DFT-HSE06 predicts that a Si dangling bond (backed by two C and one N) with added OH near the interface of nitrided SiO2 on 4H-SiC(11-20) (0.7 Å into the 4H-SiC from interface 2) (remark: one site in one model; the site was built around H, so may be tight; a lower structure may be missing; its depth differs with its charge; not checked against measurements) has a passivation reaction energy (negative if exothermic) exchanging atoms with O2 molecules and H2 molecules (Fermi level at mid-gap of 4H-SiC) of -4.98 eV and a reaction energy for defect + H<sub>2</sub>O → passivated defect + 1/2 H<sub>2</sub> (negative if exothermic), Fermi level at midgap of 4H-SiC of -2.36 eV.